First-principles data

At the RPBE ΔSCF on r2SCAN+rVV10 geometries level, a surface Ta atom (bonded to 5 N and H, and to C of the adsorbate; 0.6 Å below the adsorbate-free surface's top heavy atom) beside intact adsorbed GaEt3 on clean, distorted cubic TaN(100) surface (coverage 0.65 per nm²) (remark: its lab check passed, but had no case like this; the thin slab distorts; the surface is metastable, as it has a lower form; the slab is probably too thin, so it may be 0.4 eV off; its calibration, in a metal, may not carry over) shows a Ta 4f7/2 core-level binding energy relative to EF (calibrated against one experimental peak) of 23.81 eV.